DFT results

Task: estimate the PBEsol ΔSCF on r2SCAN+rVV10 geometries result for a C atom (in C3H9Si; bonded to 3 H and Si; one of 3 alike) of the adsorbed product of the step O-H* + SiMe3(NMe2) → O-SiMe3* + HNMe2 on hydroxylated hexagonal La2O3(0001), with 10.0 OH per nm² (coverage 0.83 per nm²) (remark: its lab check passed, but had no case like this; one of several forms of this termination; the surface is metastable, as it has a lower form; the product may have lower forms; a little less sure, as it converged slowly).
Answer: carbon 1s ionisation energy referred to the adsorbate-free surface's vacuum level after calibration against a single measured line 288.15 eV

Task: estimate the DFT-r2SCAN result for As substituting for N (As_N) in alpha-GaN.
Answer: unpaired electron number in the q = +2 state 0.0, unpaired electron number in the q = +1 state 1, unpaired electron number in the q = 0 state 0.0 and As local moment for q = +1 (PAW sphere) 0.22 μ_B

Task: estimate the RPBE result for a 3-atom Cu cluster on Ru(0001), with a full layer of H in fcc hollows (lowest form found, unreacted with the surface) (remark: the same calculation in r2SCAN+rVV10 missed its lab check).
Answer: energy gain per atom on clustering of isolated adatoms (positive if clustering is favorable) 0.37 eV, energy per atom relative to the bulk metal 0.78 eV and binding energy per atom relative to free atoms (positive = bound) 2.26 eV

Q: What does DFT-r2SCAN give for the Frank partial at the edge of a vacancy-type faulted loop in BAs (F-43m, no. 216) (Burgers vector 1/3⟨111⟩, line along ⟨110⟩, fault plane (111), core structure: 5/7 ring, with every atom fourfold, dipole array with cores 14 Å apart) (remark: not checked against measurements)?
A: The elastic energy prefactor Kb²/(4π) of the dislocation line is 0.612 eV/Å and the excess volume per unit length, mean of the As and B cores is 2.4 Å³/Å.

Q: What does rev-vdW-DF2 give for Li single atom on a free-standing 1H-TaS2 monolayer with a single O-for-S substitution in the top S layer (remark: the same calculation in r2SCAN+rVV10 missed its lab check)?
A: The binding strength at the deepest site, measured from the isolated atom (positive if bound) is 3.74 eV, the saddle-point energy for permeation relative to the free atom is 0.19 eV, the ΔE at the most stable site vs. bulk Li is -2.18 eV, the E_f of the penetration transition state (μ_Li = bulk Li) is 1.75 eV, the lowest-energy-site energy with respect to an adatom on the pristine monolayer is -0.15 eV and the energy relative to an adatom on the pristine sheet at the transition state for passing through is 3.77 eV.

Task: estimate the LAK on r2SCAN geometries result for an O atom (bonded to 3 In at 2.06 to 2.18 Å) in low-density a-InGaZnO4 (ρ = 5.53 g/cm³) (defect-free, melt-quenched sample 3) (remark: such values missed their lab check; a learned potential made the glass).
Answer: ¹⁷O quadrupole coupling C_Q (eQV_zz/h) 3.68 MHz

Task: estimate the DFT-r2SCAN result for polar orthorhombic (Pca21) HfO2 with Sr on 3.12% of the cation sites and compensating vacancies on 1.56% of the O sites ((001) film at -3% biaxial strain, one quasi-random Hf31SrO63 cell, single domain, axis 1 the long one and 3 along the polarization as counted from fluorite) (remark: not checked against measurements).
Answer: stiffness matrix element C44 99 GPa, stiffness matrix element C55 102 GPa and stiffness matrix element C66 147 GPa

Q: What does RPBE + transition-state theory with r2SCAN vibrations give for the Pd vacancy defect on the Fe2P-type Pd2Si(10-10) surface terminated by both Pd and Si atoms (most stable bulk-truncated termination) (remark: the same calculation in r2SCAN missed its lab check on pure metals' adatoms; the vibrations may not be converged with the k-points; the crystal distorts easily, so it may depend on the cell; may be far off, as the crystal is nearly unstable)?
A: The log10 of the surface-defect hopping diffusivity in cm²/s at 300 °C, parallel to [001] is -6.6, the decimal logarithm of the thickness-weighted surface mass diffusivity δD in cm³/s at 100 °C, [001] direction, in the stoichiometric crystal is -22.9, the decimal logarithm of the thickness-weighted surface mass diffusivity δD in cm³/s at 300 °C, [001] direction, in the stoichiometric crystal is -19.0 and the decimal logarithm of the thickness-weighted surface mass diffusivity δD in cm³/s at 400 °C, [001] direction, in the stoichiometric crystal is -17.9.